Computed values

compound & space group & method & remark & energy of mixing from MgB2C2 and CdB2C2 in the Pnnm structure [meV/atom] \\
\hline
MgCdB4C4 & P2/m & SOGGA & doubtful: the cell and its end members may not have kept one structure & 7.189 \\